Simulation summary

| compound | symmetry | functional | remark | result |
|---|---|---|---|---|
| monoclinic Ba3SrPb2S8 | C2 | r²SCAN | - | hole mass (harmonic mean over directions) 0.964 m_e |
| triclinic AlPTeSe3 | P1 | HSE | doubtful | hole mass (harmonic mean over directions) 0.765 m_e |
| orthorhombic K5H4I | Immm | r²SCAN | doubtful | hole mass (harmonic mean over directions) 4.624 m_e |
| tetragonal BeAl2Te4 | I-4 | GGA-PBEsol | - | hole mass (harmonic mean over directions) 0.298 m_e; shear modulus (Hill average) 24.29 GPa; Young's modulus (Hill average) 60.16 GPa; elastic constant C11 60.32 GPa; elastic constant C12 30.36 GPa |
| rhombohedral KBrF2 | R-3m | r²SCAN | - | hole mass (harmonic mean over directions) 2.244 m_e |
| Sr2ZnO2Cl2 | I4/mmm | optB86b-vdW | - | hole mass (harmonic mean over directions) 0.733 m_e |
| PdTl2Cl6 | Fm-3m | r2SCAN+SOC | - | hole mass (harmonic mean over directions) 2.182 m_e |
| rhombohedral CaZnPH | R-3m | LDA | - | hole mass (harmonic mean over directions) 0.249 m_e |
| monoclinic CdHg2In3Sb3O3 | Cm | r2SCAN+rVV10 | doubtful | hole mass (harmonic mean over directions) 0.296 m_e |
| AuBiO4 | I-4 | GGA-PBEsol | doubtful | hole mass (harmonic mean over directions) 2.099 m_e |
| trigonal Rb2InScS4 | P-3m1 | WC | - | hole mass (harmonic mean over directions) 0.582 m_e |
| Sc2H2IBr3 | P3m1 | LDA | - | hole mass (harmonic mean over directions) 1.665 m_e; shear modulus (Hill average) 22.97 GPa; Young's modulus (Hill average) 57.47 GPa; elastic constant C11 129.0 GPa; elastic constant C12 31.36 GPa |
| rhombohedral Ag6TeO6 (silver orthotellurate) | R-3 | TASK | - | hole mass (harmonic mean over directions) 1.449 m_e |
| Cd3Mg3S2Se4 | P3m1 | r2SCAN+D3(BJ)-ATM | - | hole mass (harmonic mean over directions) 0.522 m_e |
| triclinic GaPOS3 | P1 | r2SCAN+rVV10 | doubtful | hole mass (harmonic mean over directions) 1.204 m_e |
| tetragonal CsRbH2I4 | I422 | PBEsol+D3 | - | hole mass (harmonic mean over directions) 0.797 m_e |
| tetragonal Na2BaSiS4 | I-42m | SCAN | - | hole mass (harmonic mean over directions) 1.304 m_e |
| orthorhombic Cd4SSe2Te | Amm2 | MS0 | - | hole mass (harmonic mean over directions) 0.219 m_e |
| hexagonal SrHOBr | P63mc | SCAN+rVV10 | - | hole mass (harmonic mean over directions) 1.336 m_e |
| In5P2Sb3 | I-4m2 | TASK | - | hole mass (harmonic mean over directions) 0.086 m_e |
| rhombohedral MgTiSe3 | R-3 | GGA-PBEsol | doubtful: the gap is so narrow that the bands may be inverted | hole mass (harmonic mean over directions) 0.272 m_e |
| Li5AgH4At2 | C222 | r2SCAN+D3(BJ)-ATM | - | hole mass (harmonic mean over directions) 0.464 m_e |
| orthorhombic ordered Ga0.5Al0.5Se | Pnma | TASK | doubtful | hole mass (harmonic mean over directions) 0.634 m_e |
| monoclinic AlInSSe2 | Cc | GGA-PBEsol | - | hole mass (harmonic mean over directions) 0.605 m_e; shear modulus (Hill average) 16.08 GPa; Young's modulus (Hill average) 39.70 GPa; highest zone-centre vibration of the computed cell 481.4 cm⁻¹; energy of mixing from Al2SSe2 and In2SSe2 in the Cc structure 4.002 meV/atom; Poisson's ratio (Hill average) 0.234 |
| KInCl3 | R3 | r2SCAN+D3(BJ)-ATM | - | hole mass (harmonic mean over directions) 1.444 m_e |
| monoclinic ZrTi2S5Se | Cm | r2SCAN+rVV10 | doubtful: the gap is so narrow that the bands may be inverted | hole mass (harmonic mean over directions) 0.241 m_e |
| tetragonal Li2InAlS4 | I-42m | r²SCAN | - | hole mass (harmonic mean over directions) 1.361 m_e; highest zone-centre vibration of the computed cell 460.5 cm⁻¹ |
| CsNaI2 | P4/nmm | MS0 | - | hole mass (harmonic mean over directions) 0.999 m_e |
| CdGeTeO6 | P312 | r2SCAN+rVV10 | - | hole mass (harmonic mean over directions) 1.137 m_e |
| monoclinic Ba4RhAsBrCl | P2/m | r²SCAN | doubtful | hole mass (harmonic mean over directions) 1.277 m_e |
| rhombohedral LiThNTe | R-3m | GGA-PBEsol | - | hole mass (harmonic mean over directions) 0.581 m_e; shear modulus (Hill average) 39.90 GPa; Young's modulus (Hill average) 101.0 GPa; elastic constant C11 129.7 GPa; elastic constant C12 57.62 GPa |
| monoclinic Al4S4TeSe | Cm | LDA | - | hole mass (harmonic mean over directions) 0.384 m_e; highest zone-centre vibration of the computed cell 486.0 cm⁻¹ |